{"formula": "interface between PdSi and In₂AsP(110)", "xc": "r2SCAN with HSE06 band edges", "remark": "this method failed a lab check: a barrier's change between two contacts on one III–V crystal; this method failed a lab check: a barrier's change between two nitrides or other such compounds on Si or Ge", "electron barrier [eV]": 0.00333, "hole barrier [eV]": 0.747}
{"formula": "cubic CaS(100)/tetragonal La₂O₂Te(101) heterostructure, fit 2", "xc": "r2SCAN+rVV10 with HSE06 band edges", "valence offset (film less substrate) [eV]": -1.11, "conduction offset (film less substrate) [eV]": -0.336}